Simulation summary

InGaZnO$_{4}$ quenched into the amorphous state at 270 K ps⁻¹, O atom (bonded to 1 In, 1 Ga and 2 Zn; 3.64 Å from the defect) at interstitial H (charge -1; as a hydroxyl; nearest metals Ga at 2.4 Å, In at 2.6 Å, In at 2.6 Å, Zn at 3.0 Å and Ga at 3.2 Å) by r²SCAN (remark: such values missed their lab check; a learned potential made the glass; it may ionize in a larger cell; metals trap two of the electrons, and in HSE06 such forms are almost never as stable as charge +1; includes a lasting rearrangement of the glass) -> C_Q(¹⁷O) 3.61 MHz, quadrupole asymmetry parameter η 0.61